DFT results

formula  space group  case  method  remark  B 1s XPS binding energy shift from the pristine host (initial-state approximation, one atom 0.0 Å away from the defect center) [eV]  initial-state B 1s core-level shift (CLS) in binding energy vs. pristine bulk, mean over 3 atoms 1.6 Å from the defect centre [eV]  B 1s XPS binding energy shift from the pristine host (initial-state approximation, one atom 1.9 Å away from the defect center) [eV]  initial-state B 1s core-level shift (CLS) in binding energy vs. pristine bulk, mean over 2 atoms 3.0 Å from the defect centre [eV]
h-BN  #194  boron antisite on the nitrogen site, experimental lattice constants, q = -2  r²SCAN  such values missed their lab check, which had only other elements  -7.93  -3.52  -2.50  -1.66